Tc₂SBr₂Cl₄ [#12] / r2SCAN+rVV10 / ρ: 4.13 g/cm3 / energy above the convex hull of competing phases: 146 meV/atom / crystal binding energy relative to isolated atoms: 3.42 eV atom⁻¹ / N(EF): 0.20 per eV per atom
titanium niobium arsenide Ti₃NbAs₅ [#12] / r2SCAN+rVV10 / ρ: 5.98 g/cm3 / energy above the convex hull of competing phases: 114 meV/atom / crystal binding energy relative to isolated atoms: 4.91 eV atom⁻¹ / N(EF): 0.34 per eV per atom
titanium manganese cobalt germanide TiMnCo₄Ge₂ [#141] / r2SCAN / ρ: 8.45 g/cm3 / energy above the convex hull of competing phases: -5 meV/atom / crystal binding energy relative to isolated atoms: 4.71 eV atom⁻¹ / N(EF): 0.14 per eV per atom
ZnBeWMoN₄ [#6] / r2SCAN / ρ: 8.82 g/cm3 / energy above the convex hull of competing phases: 34 meV/atom / crystal binding energy relative to isolated atoms: 5.41 eV atom⁻¹
nickel palladium antimonide Ni₃PdSb₃ [#57] / r2SCAN+rVV10 / ρ: 9.31 g/cm3 / energy above the convex hull of competing phases: 90 meV/atom / crystal binding energy relative to isolated atoms: 4.14 eV atom⁻¹ / N(EF): 0.60 per eV per atom
barium indium fluoride Ba₂InF₇ [#127] / r2SCAN / ρ: 4.57 g/cm3 / energy above the convex hull of competing phases: 124 meV/atom / crystal binding energy relative to isolated atoms: 4.83 eV atom⁻¹
Sc4B3Bi [P-6m2] / r2SCAN / ρ: 5.25 g/cm3 / energy above the convex hull of competing phases: 74 meV/atom / crystal binding energy relative to isolated atoms: 5.30 eV atom⁻¹ / N(EF): 0.41 per eV per atom
Mn2Ni3Ge2 [P-4m2] / r2SCAN / ρ: 7.82 g/cm3 / crystal binding energy relative to isolated atoms: 4.31 eV atom⁻¹ / N(EF): 0.469 per eV per atom
OsTe₂ (osmium ditelluride) [#205] / r2SCAN / ρ: 11.07 g/cm3 / energy above the convex hull of competing phases: 15 meV/atom / crystal binding energy relative to isolated atoms: 4.35 eV atom⁻¹ / N(EF): 0.02 per eV per atom
Si₃O₄N₂H₂ [#122] / r2SCAN+rVV10 / ρ: 2.30 g/cm3 / energy above the convex hull of competing phases: 37 meV/atom / crystal binding energy relative to isolated atoms: 5.65 eV atom⁻¹
RbTlGe2Te3 [P213], no spin / r2SCAN+rVV10 / ρ: 5.59 g/cm3 / crystal binding energy relative to isolated atoms: 2.99 eV atom⁻¹
GeSe₃S [#40] / r2SCAN+rVV10 / ρ: 4.10 g/cm3 / energy above the convex hull of competing phases: 41 meV/atom / crystal binding energy relative to isolated atoms: 3.22 eV atom⁻¹
yttrium chromium niobium oxide YCrNbO₇ [#14] / r2SCAN+rVV10 / ρ: 4.20 g/cm3 / energy above the convex hull of competing phases: 90 meV/atom / crystal binding energy relative to isolated atoms: 6.20 eV atom⁻¹
intermetallic V₃PdAu₂ [#12] / r2SCAN / ρ: 11.73 g/cm3 / energy above the convex hull of competing phases: 82 meV/atom / crystal binding energy relative to isolated atoms: 4.27 eV atom⁻¹ / N(EF): 0.86 per eV per atom
intermetallic Cs₃Li₂InSn₃ [#62] / r2SCAN / ρ: 3.68 g/cm3 / energy above the convex hull of competing phases: 75 meV/atom / crystal binding energy relative to isolated atoms: 2.25 eV atom⁻¹
gallium tin oxide Ga₂Sn₂O₃ [#1] / r2SCAN+rVV10 / ρ: 6.61 g/cm3 / energy above the convex hull of competing phases: 58 meV/atom / crystal binding energy relative to isolated atoms: 4.55 eV atom⁻¹ / N(EF): 0.13 per eV per atom